compound	symmetry	system	method	atomic volume [Å³ per atom]
Hg5Se4Te	I-4m2	+1.5% uniaxial strain along [100]	Stillinger-Weber (force field)	29.3
Hf2ZrNbO8	Pmm2	-	DFT-LDA	10.5